DFT results

o-hafnium oxide [Pca21], La–Zr complex (La_Hf–Zr_Hf) by PBE0 (remark: the host may rearrange around La_Hf–Zr_Hf(+1); the host may rearrange around La_Hf(+1)) → pair binding energy (positive means attraction) for La_Hf^+1 + Zr_Hf^0 ⇌ (La_Hf–Zr_Hf)^+1 -0.01 eV
monoclinic gallium oxide, Be–Zr complex (Be_Ga–Zr_Ga) by HSE06 → pair binding energy (positive means attraction) for Be_Ga^0 + Zr_Ga^+1 ⇌ (Be_Ga–Zr_Ga)^+1 0.10 eV, pair binding energy (positive means attraction) for Be_Ga^-1 + Zr_Ga^+1 ⇌ (Be_Ga–Zr_Ga)^0 0.62 eV